First-principles data

[LDA on r2SCAN+rVV10 geometries] free-standing Hf0.5Zr0.5O2 slab (parent phase: polar orthorhombic Pca21, orientation: (001), cation layers: 6), polar axis c, Hf and Zr in alternate planes, 1×2 cell, with 2 × (OH⁻ added on the positive face and H⁺ added on the negative face), doped with 1 Y for Hf and 1 interstitial H per 53 Å² cell, dopants in the outermost cation layer at the polarization's positive face (remark: the same calculation in r2SCAN+rVV10 missed its lab check; includes a lasting rearrangement of the host): yttrium segregation energy with respect to the slab center (negative values favor segregation) = -0.975 eV per Y